## an O vacancy near the interface of amorphous Al2O3 on amorphous InGaZn4O7, 0.7 Å into the amorphous Al2O3 from interface 1, at a site bonded to 2 Al + 1 Zn
HISS results
remark: one site in one model; one charge is only metastable; includes a wider rearrangement of the stack; not converged with the cell's size; a lower structure may be missing; the same calculation in HSE06 missed its lab check
transition level above valence band of amorphous InGaZn4O7 (+2/+1): 4.59 eV
transition level above valence band of amorphous InGaZn4O7 (+2/0): 3.84 eV

## interstitial O near the interface of amorphous HfO2 on amorphous InGaZn4O7, 7.1 Å into the amorphous InGaZn4O7 from interface 1, bonded to 1 In + 1 O + 1 Zn at charge 0, bonded to 1 Ga + 1 In + 1 Zn at charge -2
HSE06 results
remark: one site in one model; a metastable level; the glass itself may hold the carrier; the defect moves or rebonds away from this site; this method missed its lab check
transition level above valence band of amorphous InGaZn4O7 (0/-1): 2.14 eV
transition level below conduction band of amorphous InGaZn4O7 (0/-1): 0.34 eV
transition level above valence band of amorphous HfO2 (0/-1): 1.82 eV
transition level below conduction band of amorphous HfO2 (0/-1): 3.73 eV